Calculated properties

Formula  Space group  Theory  Mean atomic volume [Å³ per atom]
Mg(CN)<sub>2</sub>  P-3m1  DFT-r2SCAN  15.5
TiCuAu  Imm2  DFT-r2SCAN  15.1
NaCoO<sub>2</sub>  Pna2<sub>1</sub>  DFT-r2SCAN  13.2
BiAsBr5Cl  P-1  r²SCAN+D4  33.8